Computed values

monoclinic BaSr3Zn2(110) surface in C2/m, 8.6 Å film by HSEsol => density of states within about 0.2 eV of the Fermi level 0.940 states/eV per atom
rhombohedral CuGePSe(11-20) surface in R3m, 5.8 Å film by r2SCAN+SOC => density of states within about 0.2 eV of the Fermi level 0.484 states/eV per atom
rhombohedral NiAgCu2(11-20) surface in R3m, 7.9 Å film by HISS => density of states within about 0.2 eV of the Fermi level 0.242 states/eV per atom, spin polarisation near the Fermi level 2.08 %, largest spin moment on one atom 0.994 μB
cubic ScPtPdIn(110) surface in F-43m, 4.6 Å film by PBEsol (remark: doubtful) => density of states within about 0.2 eV of the Fermi level 0.598 states/eV per atom
tetragonal SrPd2Si2(100) surface in I4/mmm, 6.4 Å film by AM05 => density of states within about 0.2 eV of the Fermi level 0.481 states/eV per atom
tetragonal BaCuCrAs2(100) surface in I-4m2, 8.1 Å film by MVS => density of states within about 0.2 eV of the Fermi level 0.359 states/eV per atom, spin polarisation near the Fermi level 99.83 %, largest spin moment on one atom 3.487 μB
rhombohedral Pd3S2 in R32 by HSE06 => density of states within about 0.2 eV of the Fermi level 0.311 states/eV per atom
trigonal LaAu2ZnGa2(11-20) surface in P-3m1, 4.4 Å film by PBEsol => density of states within about 0.2 eV of the Fermi level 0.628 states/eV per atom